Simulation summary

[r2SCAN] PrAsO4 [I41/a]: Pr phonon band center = 143 cm-1, As phonon band center = 333 cm-1, O phonon band center = 459 cm-1
[r2SCAN+rVV10] Sr2Bi2O2Te3 [C2/m]: Sr phonon band center = 119 cm-1, Bi phonon band center = 84 cm-1, O phonon band center = 358 cm-1, Te phonon band center = 85 cm-1
[r2SCAN] rhombohedral ordered Sr0.5Ca0.5F [R-3m]: Sr phonon band center = 119 cm-1, Ca phonon band center = 161 cm-1, F phonon band center = 228 cm-1
[r2SCAN+U] SrNiO3 [Pm-3m]: Sr phonon band center = 128 cm-1, Ni phonon band center = 249 cm-1, O phonon band center = 286 cm-1
[r2SCAN] monoclinic BaFeN2 [C2/c]: Ba phonon band center = 84 cm-1, Fe phonon band center = 284 cm-1, N phonon band center = 420 cm-1
[r2SCAN] orthorhombic BiAlO3 [Pcca]: Bi phonon band center = 110 cm-1, Al phonon band center = 454 cm-1, O phonon band center = 431 cm-1
[r2SCAN+rVV10] cubic Zn3BeTe4 [P-43m]: Zn phonon band center = 144 cm-1, Be phonon band center = 403 cm-1, Te phonon band center = 118 cm-1
[r2SCAN] TbSF [P4/nmm]: Tb phonon band center = 122 cm-1, S phonon band center = 260 cm-1, F phonon band center = 278 cm-1
[r2SCAN] Sr2Fe2OSe2F2 [I4/mmm]: Sr phonon band center = 129 cm-1, Fe phonon band center = 153 cm-1, O phonon band center = 339 cm-1, Se phonon band center = 135 cm-1, F phonon band center = 258 cm-1
[r2SCAN] Bi3NF6 [Pbcm]: Bi phonon band center = 106 cm-1, N phonon band center = 519 cm-1, F phonon band center = 220 cm-1
[r2SCAN+U] monoclinic CuCo3(PO4)4 [Pm]: Cu phonon band center = 251 cm-1, Co phonon band center = 244 cm-1, P phonon band center = 609 cm-1, O phonon band center = 513 cm-1
[r2SCAN+rVV10] orthorhombic Ga2S3 [Cmc2_1]: Ga phonon band center = 164 cm-1, S phonon band center = 261 cm-1
[r2SCAN] rhombohedral Ag7ZnF12 [R-3]: Ag phonon band center = 108 cm-1, Zn phonon band center = 180 cm-1, F phonon band center = 217 cm-1
[r2SCAN] trigonal CaPdSeO6 [P312]: Ca phonon band center = 204 cm-1, Pd phonon band center = 276 cm-1, Se phonon band center = 320 cm-1, O phonon band center = 484 cm-1
[r2SCAN] monoclinic NaNd2IrO6 [P2_1/c]: Na phonon band center = 268 cm-1, Nd phonon band center = 128 cm-1, Ir phonon band center = 195 cm-1, O phonon band center = 412 cm-1
[r2SCAN] orthorhombic ZrCrSi [Pnma]: Zr phonon band center = 174 cm-1, Cr phonon band center = 202 cm-1, Si phonon band center = 317 cm-1
[r2SCAN] YAu [Cmcm]: Y phonon band center = 126 cm-1, Au phonon band center = 78 cm-1
[r2SCAN+U] trigonal KW3Cl9 [P-31m]: K phonon band center = 69 cm-1, W phonon band center = 127 cm-1, Cl phonon band center = 203 cm-1
[r2SCAN] cubic TiW3 [Fm-3m]: Ti phonon band center = 269 cm-1, W phonon band center = 149 cm-1
[r2SCAN+rVV10] caoxite (CaC2O4·3H2O): Ca phonon band center = 221 cm-1, H phonon band center = 1687 cm-1, C phonon band center = 969 cm-1, O phonon band center = 450 cm-1
[r2SCAN] cubic Th3P4 [I-43d]: Th phonon band center = 98 cm-1, P phonon band center = 243 cm-1
[r2SCAN] triclinic AlPSeS3 [P1]: Al phonon band center = 317 cm-1, P phonon band center = 397 cm-1, Se phonon band center = 143 cm-1, S phonon band center = 251 cm-1
[r2SCAN] orthorhombic Ti2S [Pnnm]: Ti phonon band center = 240 cm-1, S phonon band center = 311 cm-1
[r2SCAN] orthorhombic BiMg2O2(PO4) [Pnma]: Bi phonon band center = 117 cm-1, Mg phonon band center = 332 cm-1, P phonon band center = 643 cm-1, O phonon band center = 479 cm-1
[r2SCAN+rVV10] monoclinic Sr3In2As4 [C2/c]: Sr phonon band center = 102 cm-1, In phonon band center = 121 cm-1, As phonon band center = 142 cm-1
[r2SCAN+rVV10] triclinic UH12C8O6 [P-1]: U phonon band center = 139 cm-1, H phonon band center = 1673 cm-1, C phonon band center = 860 cm-1, O phonon band center = 472 cm-1
[r2SCAN] orthorhombic ZnInON [Pca2_1]: Zn phonon band center = 177 cm-1, In phonon band center = 160 cm-1, O phonon band center = 413 cm-1, N phonon band center = 533 cm-1
[r2SCAN+rVV10] monoclinic Ba2MgGa2As4 [C2/m]: Ba phonon band center = 79 cm-1, Mg phonon band center = 178 cm-1, Ga phonon band center = 154 cm-1, As phonon band center = 141 cm-1
[r2SCAN+rVV10] trigonal ordered MoSe1.5S0.5 [P3m1]: Mo phonon band center = 236 cm-1, Se phonon band center = 192 cm-1, S phonon band center = 308 cm-1
[r2SCAN+U] monoclinic CaMnP4O12 [C2/c]: Ca phonon band center = 228 cm-1, Mn phonon band center = 192 cm-1, P phonon band center = 640 cm-1, O phonon band center = 522 cm-1
[r2SCAN+rVV10] monoclinic Pb3SbBr3 [P2_1/m]: Pb phonon band center = 58 cm-1, Sb phonon band center = 107 cm-1, Br phonon band center = 81 cm-1
[r2SCAN] CdO [Fm-3m]: Cd phonon band center = 131 cm-1, O phonon band center = 326 cm-1